First-principles data

## Sc3AsTe2 in C2/m
DFT (r2SCAN) results
net magnetization: 0.0 μB/atom

## cubic Co2 Ge1 Ti1 in Fm$\bar{3}$m, no. 225
DFT (r2SCAN) results
net magnetization: 0.5 μB/atom
experiment: saturation moment per atom 0.5 μB (low temperature compared to Tc, SQUID magnetometry)

## hexagonal Hg1 Se2 W1 in P6$_3$/mmc, no. 194
r2SCAN+rVV10 results
net magnetization: 0.0 μB/atom

## cubic Be1 O4 W1 in F$\bar{4}$3m, no. 216
HSEsol results
net magnetization: 0.0 μB/atom

## BeGa2SiN4 in I-42m
DFT (r2SCAN) results
net magnetization: 0.0 μB/atom

## tetragonal Rh2 Si2 Sm1 in I4/mmm, no. 139
DFT (r2SCAN) results
remark: 4f moments left out
net magnetization: 0.0 μB/atom

## CaSnO3 in Pnma
DFT (r2SCAN) results
net magnetization: 0.0 μB/atom

## monoclinic F1 O2 V1 in C2/m, no. 12
r2SCAN+rVV10 results
net magnetization: 0.0 μB/atom